Calculated properties

Task: estimate the HSEsol result for Bi2 Sn1 Te4 (R-3m).
Answer: computed band gap 0.64 eV

Task: estimate the HSE06 result for Cd1 Se2 Tl2 (Ibam).
Answer: computed band gap 1.40 eV

Task: estimate the r2SCAN result for Ba1 Li2 O8 W2 (P321).
Answer: computed band gap 5.58 eV

Task: estimate the PBE result for As1 B1 O3 (R3).
Answer: computed band gap 4.34 eV

Task: estimate the r2SCAN result for La2 O1 Se2 (P-3m1).
Answer: computed band gap 2.10 eV

Task: estimate the r2SCAN result for Al1 Sb1 Sr1 Te4 (P-1).
Answer: computed band gap 0.00 eV

Q: What does HSE06 give for Cu2 Ge1 Mg1 Se4 (I-4)?
A: The computed band gap is 1.30 eV.

Task: estimate the GW (G₀W₀@r2SCAN) result for NbI2Br2 (Cm) (start: r²SCAN).
Answer: computed band gap 1.48 eV

Task: estimate the r2SCAN+rVV10 result for CuGa2Se3Br (Cm).
Answer: computed band gap 0.84 eV

Task: estimate the HSE06 result for Ba2 Ce1 O6 Pb1 (I4/m).
Answer: computed band gap 3.74 eV

Task: estimate the r2SCAN result for Fe3 Ta2 V1 (P6_3/mmc).
Answer: computed band gap 0.00 eV

Q: What does HSE06 give for F6 Hg1 Pt1 (R-3)?
A: The computed band gap is 3.18 eV.

Task: estimate the r2SCAN+U result for Fe2 Li1 Mn1 O4 (P1).
Answer: computed band gap 0.82 eV

Q: What does r2SCAN+rVV10 give for Co1 Mn1 N3 P1 (Cm)?
A: The computed band gap is 1.15 eV.

Task: estimate the HSE06 result for O9 Sc1 Y5 (Cm).
Answer: computed band gap 5.49 eV

Q: What does r2SCAN give for As1 Na1 V1 (P4/nmm)?
A: The computed band gap is 0.00 eV.

Q: What does HSE06 give for KLaGeS4 (P21)?
A: The computed band gap is 3.45 eV.
In experiments on KLaGeS4 (P21), the band gap is 3.4 eV (monoclinic).

Q: What does HSE06 give for Cd2 Cl5 I1 Tl2 (Imm2)?
A: The computed band gap is 2.69 eV.

Q: What does HSE06 give for C2 Na2 O5 (Amm2)?
A: The computed band gap is 6.23 eV.

Q: What does HSE06 give for N6 Sr1 (I422)?
A: The computed band gap is 5.22 eV.

Q: What does HSE06 give for ordered Mg0.5Zn0.5S (P6_3mc)?
A: The computed band gap is 3.30 eV.

Q: What does r2SCAN give for L12 Cu3Al (Pm-3m)?
A: The computed band gap is 0.00 eV.

Task: estimate the r2SCAN result for F3 Ti1 (Pm-3m).
Answer: computed band gap 0.00 eV

Task: estimate the HSEsol result for NaBaAs (P63/mmc).
Answer: computed band gap 1.05 eV